- trigonal Ni<sub>2</sub>AuIn<sub>2</sub> intermetallic (P3m1): HSE06 computed band gap 0.00 eV
- M'-type yttrium tantalate, -1% isotropic strain within the (100) plane: PBEsol (remark: without LO-TO splitting) top zone-centre optical mode 803 cm^-1; vs experimental value: unstrained YTaO4 (M' (modified monoclinic), P2/c): highest zone-centre phonon = 818 cm⁻¹ (powder, Raman-active modes only, Raman spectroscopy)
- orthorhombic AsNi<sub>4</sub>PSi<sub>2</sub>Y<sub>2</sub> (Amm2): r²SCAN+rVV10 (remark: doubtful: it includes the strain energy of another functional's geometry) formation energy referenced to the I4mm phases of YNi<sub>2</sub>SiP and YNi<sub>2</sub>SiAs 0.181 meV per atom
- hexagonal BO<sub>3</sub>PSr<sub>3</sub> (P6<sub>3</sub>/mmc): r2SCAN orientationally averaged electronic relative permittivity ε<sub>r</sub>,∞ 4.386, direction-averaged n(0) 2.094, n<sub>e</sub> − n<sub>o</sub> -0.086